Simulation summary

Formula, Symmetry, Functional, Remark, Energy of mixing from K2AuBr4 and K2AuCl4 in the P4/mmm structure [meV/atom]
K2AuBr3Cl, Amm2, optB88-vdW, doubtful: it includes the strain energy of another functional's geometry, -0.600